DFT results

When CuGaMg$_{2}$S$_{4}$ (I-42m, No. 121) is calculated with SevenNet-0 (machine-learned potential), the elastic tensor component C$_{44}$ is 32.34 GPa and the maximum zone-centre vibrational frequency of the computational cell is 329.6 cm^-1.

We ran DFT (PBE) on a Pt dopant on a Pd site in Cu3Au-type Cu$_{3}$Pd (1 in every 8 substituted) and found that its N(E) within ~0.4 eV of E$_{F}$ is 0.375 states/eV per atom.